DFT results

formula; symmetry; system; functional; remark; result
ZnInAlS4; No. 82; -; DD-RSH-CAM; -; calculated Eg^dir 3.933 eV
SnGeO2; P21; -; SCAN0; doubtful: it includes the strain energy of another functional's geometry; energy relative to the composition-weighted average of SnO and GeO in their P213 forms -8.732 meV per atom
Sr2Ca2Mg2As3P; No. 8; -; r²SCAN; -; formation energy from the elements -1.29 eV/atom
CsVOBrCl3; No. 1; (100)-plane biaxial strain: +2%, cell clamped out of plane; HSE06; -; calculated Eg^dir 2.241 eV